First-principles data

compound; symmetry; theory; heat of formation [eV atom⁻¹]
KScGeS4; P2_1, #4; r²SCAN+rVV10; -1.3
ReBe2; Fd-3m; r2SCAN meta-GGA; -0.4
ScBe3As3; P63/mmc; r2SCAN meta-GGA; -0.6
CsPtSn; F-43m; r2SCAN meta-GGA; -0.3